Computed values

crystal, symmetry, method, average atomic basin volume of nickel from Bader analysis [Å^3], average atomic basin volume of gallium from Bader analysis [Å^3], average atomic basin volume of arsenic from Bader analysis [Å^3]
Ni12GaAs3, P4/mmm, r2SCAN meta-GGA, 10.5, 11.1, 13.8